When Li7Pt2As3 [P-3m1] is calculated with r²SCAN, the volume is 14.4 Å³ per atom. We ran GGA-PBE on Nb6Ni7 [R-3m] and found that its volume is 14.0 Å³ per atom. When perovskite calcium hafnium sulfide is calculated with r²SCAN, the volume is 21.9 Å³ per atom. When IrSBr [Pmmn] is calculated with r2SCAN+rVV10, the volume is 21.9 Å³ per atom.